Computed values

r²SCAN+rVV10 predicts that SrGa2Se2S2 (Cccm, No. 66) has a hole mass (along c) of 0.40 m_e, a hole mass (along a) of 1.2 m_e and a hole mass (along b) of 4.3 m_e.
r2SCAN meta-GGA predicts that Fr3NbF8 (I-42m) has a hole mass (in the ab plane) of 42 m_e.
r2SCAN meta-GGA gives BaW2O6(TeO3) (Pnma) a hole mass (along b) of 4.2 m_e, a hole mass (along a) of 7.6 m_e and a hole mass (along c) of 8.8 m_e.
r²SCAN+rVV10 predicts that C6H7Br2N (P21/c, No. 14) has a hole mass (at 20° from a) of 8.5 m_e, a hole mass (along b) of 18 m_e and a hole mass (at 20° from the normal to the ab plane) of 34 m_e.
r²SCAN+rVV10 predicts that BaAgAuTe2 (Cmme) has a hole mass (along a) of 0.24 m_e, a hole mass (along b) of 0.26 m_e and a hole mass (along c) of 1.4 m_e.
r2SCAN meta-GGA predicts that LiAc2TaS6 (R-3, No. 148) has a hole mass (in the ab plane) of 0.87 m_e and a hole mass (along c) of 0.27 m_e.
r²SCAN+rVV10 predicts that CsCaTmCl6 (P312, No. 149) has a hole mass (in the ab plane) of 7.8 m_e and a hole mass (along c) of 11 m_e.
r²SCAN+U gives MgNiCo3O8 (R-3m, No. 166) a hole mass (in the ab plane) of 4.6 m_e and a hole mass (along c) of 1.7 m_e.
r2SCAN meta-GGA gives NaFeSe2 (C2/c, No. 15) a hole mass (along c) of 0.76 m_e, a hole mass (along b) of 4.1 m_e and a hole mass (normal to the bc plane) of 13 m_e.
r²SCAN+rVV10 predicts that C28H28Br2N4O10Zn (P-1, No. 2) has a hole mass (along a) of 2.3 m_e and a hole mass (at 8° from b) of 25 m_e.
r²SCAN+U gives Cu3FeCmTi3O12 (R-3, No. 148) a hole mass (in the ab plane) of 1.4 m_e and a hole mass (along c) of 1.4 m_e.
r2SCAN meta-GGA gives monoclinic Li2ZrF6 (P21/c, No. 14) a hole mass (at 6° from the normal to the bc plane) of 5.0 m_e, a hole mass (along b) of 18 m_e and a hole mass (at 6° from c) of 20 m_e.
r²SCAN+U gives Na3MnIn3O8 (R-3m, No. 166) a hole mass (in the ab plane) of 2.6 m_e.
r2SCAN meta-GGA gives Ca3TaAs3O (Pnma, No. 62) a hole mass (along a) of 0.91 m_e, a hole mass (along c) of 2.9 m_e and a hole mass (along b) of 4.5 m_e.
r²SCAN+rVV10 predicts that SrAu2Br8 (I422) has a hole mass (in the ab plane) of 3.6 m_e and a hole mass (along c) of 1.7 m_e.
r²SCAN+U+rVV10 predicts that NH4CoPO4·H2O (Pnma, No. 62) has a hole mass (along b) of 1.4 m_e and a hole mass (along c) of 3.8 m_e.
r²SCAN+U predicts that MnV3(PO4)6 (P1, No. 1) has a hole mass (at 2° from b) of 19 m_e.
r2SCAN meta-GGA gives Na2BiInS4 (P2/m) a hole mass (along b) of 0.65 m_e, a hole mass (normal to the bc plane) of 0.80 m_e and a hole mass (along c) of 4.3 m_e.
r²SCAN+rVV10 predicts that AgCmSe2 (P-421m) has a hole mass (in the ab plane) of 0.72 m_e and a hole mass (along c) of 0.60 m_e.
r2SCAN meta-GGA predicts that LaTaN3 (C2/m) has a hole mass (along b) of 1.1 m_e, a hole mass (along c) of 1.4 m_e and a hole mass (normal to the bc plane) of 4.5 m_e.
r²SCAN+rVV10 predicts that C7H10N2O2 (P-1) has a hole mass (along c) of 4.1 m_e, a hole mass (at 22° from the normal to the bc plane) of 9.9 m_e and a hole mass (at 12° from [1−10]) of 12 m_e.
r2SCAN meta-GGA predicts that TlCrRuO6 (P312, No. 149) has a hole mass (in the ab plane) of 2.1 m_e and a hole mass (along c) of 1.9 m_e.
r²SCAN+rVV10 predicts that CsBeCl3 (C2/m) has a hole mass (along b) of 3.7 m_e, a hole mass (at 9° from the normal to the ab plane) of 5.3 m_e and a hole mass (at 9° from a) of 22 m_e.
r2SCAN meta-GGA predicts that LiBa2NpO6 (C2/m, No. 12) has a hole mass (along b) of 3.2 m_e, a hole mass (at 8° from a) of 4.0 m_e and a hole mass (at 8° from the normal to the ab plane) of 4.3 m_e.
r²SCAN+rVV10 gives ordered In0.5Al0.5I2 (P21/m, No. 11) a hole mass (along b) of 0.61 m_e, a hole mass (at 2° from a) of 0.98 m_e and a hole mass (at 2° from the normal to the ab plane) of 5.8 m_e.
r2SCAN meta-GGA predicts that Y4Ga2O9 (Pbcn, No. 60) has a hole mass (along a) of 1.1 m_e, a hole mass (along b) of 7.6 m_e and a hole mass (along c) of 48 m_e.
r²SCAN+U gives MgMnSi2O6 (C2/c, No. 15) a hole mass (at 4° from a) of 10 m_e, a hole mass (along b) of 14 m_e and a hole mass (at 4° from the normal to the ab plane) of 24 m_e.
r²SCAN+U gives AgNiCl2F3 (C2/c, No. 15) a hole mass (along [101]) of 1.2 m_e, a hole mass (at 5° from [10−1]) of 3.0 m_e and a hole mass (along b) of 5.9 m_e.
r²SCAN+rVV10 predicts that Rb2PbRhCl8 (P-1, No. 2) has a hole mass (at 12° from b) of 1.4 m_e, a hole mass (at 20° from the normal to the bc plane) of 3.3 m_e and a hole mass (at 2° from the normal to the ab plane) of 20 m_e.
r2SCAN meta-GGA predicts that Lu2GeO5 (P21/c) has a hole mass (at 7° from the normal to the ab plane) of 1.7 m_e, a hole mass (along b) of 8.9 m_e and a hole mass (at 7° from a) of 13 m_e.
r2SCAN meta-GGA gives Li3Sc3TiSe8 (R-3m, No. 166) a hole mass (in the ab plane) of 0.33 m_e and a hole mass (along c) of 4.2 m_e.
r²SCAN+U predicts that FePaSi2O8 (I-4m2, No. 119) has a hole mass (in the ab plane) of 1.8 m_e and a hole mass (along c) of 3.4 m_e.